Calculated properties

With r2SCAN+rVV10, we obtain for SmBe2ScS5 (space group Cm, no. 8) a crystal density of 3.81 g cm⁻³, an energy above the convex hull of competing phases of 62 meV per atom and a N(E_F) of 0.05 per eV per atom. With r2SCAN+rVV10, we obtain for IrTa2O7 (space group P4/mbm) a crystal density of 8.73 g cm⁻³, an energy above the convex hull of competing phases of 238 meV per atom, an E_coh of 6.67 eV atom⁻¹ and a N(E_F) of 0.19 per eV per atom.